Computed values

PbHg3S3Te (space group Pmn21); r2SCAN (remark: without LO-TO splitting); maximum zone-center phonon frequency (no LO-TO splitting) 289 cm^-1
YLiSe2 (space group P3m1); MS2; computed bandgap 2.44 eV
zinc-blende ZnTe, +3% [110]/[001] shear strain; evGW0@r²SCAN; computed minimum vertical band gap 2.438 eV; vs experimental value: unstrained ZnTe (F-43m): band gap = 2.26 eV (298 K)
NaRbS (space group P-6m2); MACE-MPA-0 (machine-learned potential) (remark: without LO-TO splitting); maximum zone-center phonon frequency (no LO-TO splitting) 261 cm^-1
Au2TaMg (space group Pmmm); PET-MAD-S 1.6 (machine-learned potential) (remark: without LO-TO splitting); maximum zone-center phonon frequency (no LO-TO splitting) 257 cm^-1
Cu4SrBa3Sb4 (space group C2/m); r2SCAN; density of states within about 0.4 eV of the Fermi energy 0.169 states/eV per atom; highest Γ-point phonon frequency of the simulation cell 170.7 cm^-1; mixing enthalpy with respect to P63/mmc BaCuSb and P63/mmc SrCuSb 4.855 meV/atom
GaB2P2Sb (space group P3m1); AK13; hole conductivity effective mass (directional harmonic mean) 0.254 mₑ
Ti2Ge (space group I4/mmm); r2SCAN; volume 15.9 Å^3/atom
CoVSi (space group F-43m); HSE06 (remark: without LO-TO splitting); maximum zone-center phonon frequency (no LO-TO splitting) 383 cm^-1
Ti4N3O (space group Cmmm); LDA; computed bandgap 0.00 eV
K2CsI3 (space group P-3m1); PBEsol; elastic stiffness c13 9.45 GPa; elastic stiffness c33 15.90 GPa; elastic stiffness c44 9.33 GPa; Poisson's ratio from the Hill-averaged bulk and shear moduli 0.292; longitudinal sound velocity vl (polycrystalline) 2.312 km s⁻¹; isotropic aggregate VS 1.252 km s⁻¹
D022 Al3Nb, -1.6% biaxial strain parallel to (110); PBEsol+DMFT; maximum PM-phase persistent d-shell moment 0.051 μB; instantaneous d-shell moment (maximum over sites) 1.695 μB; quasiparticle mass renormalization 1.081
Mo3Nb2Hf (space group Amm2); r2SCAN; e-ph coupling constant 0.587; electron MFP at 300 K 5.742 nm
Zn3CdO4 (space group P-4m2); PBEsol; elastic stiffness c33 160.8 GPa; elastic stiffness c44 43.72 GPa; Poisson's ratio from the Hill-averaged bulk and shear moduli 0.393; longitudinal sound velocity vl (polycrystalline) 5.366 km s⁻¹; isotropic aggregate VS 2.251 km s⁻¹; ΘD (elastic) 324.6 K
Cu3Y2Si (space group R-3m); r2SCAN; ρ 6.569 g/cm³; average nearest-neighbour interatomic distance 2.742 Å; cell length a 5.235 Å; lattice parameter c 12.67 Å; ⟨d⟩ from the Cu site to its 12 NNs 2.832 Å
Mn3LiS4F2 (space group P-3m1), -1% uniaxial deformation along [11-20]; r²SCAN+rVV10; mean strain normal to the load axis 0.382 %
HfIr2Ga (space group I4/mmm); LDA; density of states within about 0.2 eV of the Fermi energy 0.226 states/eV per atom; ⟨vF⟩ 8.801 10⁵ m/s
Sc2WMo (space group P4mm); r2SCAN; density of states within about 0.2 eV of the Fermi energy 0.716 states/eV per atom; ⟨vF⟩ 3.465 10⁵ m/s; orientationally averaged unscreened plasma frequency 3.670 eV; unscreened plasma energy in the basal plane 4.140 eV; free-carrier plasma energy in the c direction 2.473 eV; orientation-averaged ρλ product 15.20 10⁻¹⁶ Ω m²
Zn2KRbP2 (space group P-3m1); HSE06; computed minimum vertical band gap 1.498 eV; hole conductivity effective mass (directional harmonic mean) 0.233 mₑ
Cd4S3Te (space group Cm); r2SCAN (remark: doubtful); hole conductivity effective mass (directional harmonic mean) 0.349 mₑ
ZnHg2CdTe4 (space group P-4m2), +2% biaxial strain parallel to (110); HSE06; computed minimum vertical band gap 0.604 eV; strain energy Es 3.846 meV/atom; mean in-plane stress (negative in compression) 0.902 GPa
SnSr2O4 (space group Pbam); r²SCAN+D3(BJ)-ATM; highest Γ-point phonon frequency of the simulation cell 608.0 cm^-1
V2Ba2Se2OF2 (space group I4/mmm), -1.5% uniaxial deformation along [100]; r2SCAN (remark: not the ground state); lowest zone-centre optic mode frequency (negative when imaginary) 70.35 cm^-1
Ir2Ta2La (space group I4/mmm); WC; volume 20.9 Å^3/atom